Calculated properties

Li7CuCl8 (Fm-3m) | DFT-HSE06 | computed band gap: 4.58 eV
Sr15HgSn8O32 (Pm, No. 6) | r2SCANh | computed band gap: 3.67 eV
Sr12Ca4BiAs3Te10 (Pm) | DFT-HSE06 | computed band gap: 1.83 eV
K3Cu3P2 (R-3m, No. 166) | DD-r2SCANH with spin-orbit coupling | computed band gap: 2.26 eV